Simulation summary

Task: estimate the hybrid DFT (HSE06) result for V_O in a-In-Ga-Zn-O (In:Ga:Zn = 4:1:1) (simulation cell of 174 atoms, sample ID 5, Fermi level at the conduction band bottom, energies vs. ½O2) (remark: a learned potential made the glass; not checked against measurements).
Answer: defect formation energy at the lowest-energy site, q = 0 2.59 eV

Q: What does DFT (r2SCAN) give for an O atom (neighbours Zn at 1.97 Å (which has 4 O), Zn at 1.99 Å (4 O), In at 2.16 Å (6 O), In at 2.24 Å (6 O); H at 2.16 Å; 2.16 Å from the defect) at interstitial H (charge 0; as H on metal; nearest metals Zn at 1.8 Å, Ga at 2.6 Å, Zn at 2.8 Å, In at 2.8 Å and In at 3.1 Å) in amorphous 4:2:3 indium-gallium-zinc oxide (remark: a learned potential made the glass; the structure isn't a minimum in HSE06; this form is never the stable one in HSE06)?
A: The isotropic hyperfine interaction constant of the ¹⁷O nucleus is -70.0 MHz, the ¹⁷O hyperfine principal value (smallest in magnitude) is -44.0 MHz, the principal ¹⁷O HFCC (middle in magnitude) is -44.0 MHz and the oxygen-17 principal hyperfine parameter A of largest magnitude is -122 MHz.

Q: What does RPBE on r2SCAN+rVV10 geometries give for free-standing defect-free H-phase MoS2 monolayer with one Ti adatom, at 2% biaxial tensile strain (remark: the same calculation in r2SCAN+rVV10 missed its lab check)?
A: The E_bind at the most favourable binding site, free-atom reference, positive when bound is 2.11 eV and the transition-state energy relative to the isolated atom, for passage through the sheet is -0.95 eV.

Q: What does PBE0-D3(BJ)//ωB97X-D3(BJ) give for gas-phase negative ion formation via e⁻ + OsCl3 → OsCl2 + Cl⁻ (remark: not checked against measurements)?
A: The thermodynamic threshold (T = 0 K) is -0.27 eV.